First-principles data

the aqueous cleavage of the Si-O bond of SiH2(GeH3)-OH (a cluster model of SiGe) by HF2⁻, 3 further explicit waters, etchant at 1 mol/L, associative path by ωB97M-V/C-PCM//B3LYP-D4 (remark: this method missed its lab check; the change with temperature is unreliable; rough, as its top isn't a saddle) => base-10 logarithm of the per-bond Eyring rate in s⁻¹ at 80 °C and an etchant concentration of 1 mol L⁻¹ 3.3
aqueous Si(OH)₃-H + H2O reaction (Si–H cleavage assisted by NH₃), 3 extra explicit H2O, [etchant] = 1 M, associative pathway by PBE0-D3(BJ)/SMD//B3LYP-D4 (remark: this method missed its lab check; the change with temperature is unreliable) => base-10 logarithm of the per-bond Eyring rate in s⁻¹ at 80 °C and an etchant concentration of 1 mol L⁻¹ 0.9
the aqueous oxidation of the Si-Si bond of SiF3-SiH3 (a cluster model of silicon) by ClO⁻, 3 further explicit waters, etchant at 1 mol/L, multistep oxidation by PBE0-D3(BJ)/SMD//B3LYP-D4 (remark: this method missed its lab check; the change with temperature is unreliable; only the oxidant's O transfer was searched, and its Cl transfer may be much faster) => base-10 logarithm of the per-bond Eyring rate in s⁻¹ at 80 °C and an etchant concentration of 1 mol L⁻¹ 4.2
aqueous H₃O⁺-assisted acid hydrolysis of the Si-H bond in the Si model cluster Si(SiH₃)F₂-H, 3 extra explicit H2O, [etchant] = 1 M, associative pathway by ωB97M-V/C-PCM//B3LYP-D4 (remark: this method missed its lab check; the change with temperature is unreliable; probably too high, as the hydronium must stay beside the bond) => base-10 logarithm of the per-bond Eyring rate in s⁻¹ at 80 °C and an etchant concentration of 1 mol L⁻¹ -5.9, base-10 logarithm of the per-bond Eyring rate in s⁻¹ at 160 °C and an etchant concentration of 1 mol L⁻¹ -4.3
reaction SiH(SiH₃)₂-SiH₃ + HF (Si-Si cleavage, aqueous, Si cluster model), no extra explicit waters, [etchant] = 1 mol/L, direct path with no adduct formed by PBE0-D3(BJ)/SMD//B3LYP-D4 (remark: this method missed its lab check; the change with temperature is unreliable) => base-10 logarithm of the per-bond Eyring rate in s⁻¹ at 80 °C and an etchant concentration of 1 mol L⁻¹ -16.1
Si-C scission of Si(OH)₃-CF₃ by F⁻ in water, modelling a low-k film before or after plasma exposure, 3 extra explicit H2O, [etchant] = 1 M, associative pathway by r2SCAN-D4/SMD//B3LYP-D4 (remark: this method missed its lab check; the change with temperature is unreliable) => base-10 logarithm of the per-bond Eyring rate in s⁻¹ at 80 °C and an etchant concentration of 1 mol L⁻¹ 2.8
the aqueous cleavage of the Si-Si bond of SiF3-SiH2OH (a cluster model of silicon) by OH⁻, 3 further explicit waters, etchant at 1 mol/L, associative path by ωB97M-V/C-PCM//B3LYP-D4 (remark: this method missed its lab check; the change with temperature is unreliable) => base-10 logarithm of the per-bond Eyring rate in s⁻¹ at 80 °C and an etchant concentration of 1 mol L⁻¹ -0.8
aqueous cleavage of the Si-O bond of SiF-O at a corner of the prism Si6O9, on the edge between its two triangles, whose other corners bear H (a cluster model of SiO2) by OH⁻, 3 extra explicit H2O, [etchant] = 1 M, associative pathway by PBE0-D3(BJ)/SMD//B3LYP-D4 (remark: this method missed its lab check; the change with temperature is unreliable) => base-10 logarithm of the per-bond Eyring rate in s⁻¹ at 80 °C and an etchant concentration of 1 mol L⁻¹ 3.8